When a disordered solid solution of SrNbxTi1−xO3 (x = 0.5) in Pm-3m, No. 221 is calculated with DFT-r2SCAN, the average Nb–O bond length is 2.00 Å and the average Ti–O bond length is 1.98 Å.
We ran DFT-r2SCAN on the (100) surface of WSb2O6 in P-1 (ending in Sb over O and O) and found that its specific surface energy is 0.4 J m-2.